Computed values

According to DFT (PBEsol), Bi4Hg2Sr3Ba in Cm has a mean distance from Ba to its 8 nearest neighbours of 3.526 Å and a mean distance from Sr to its 8 nearest neighbours of 3.485 Å.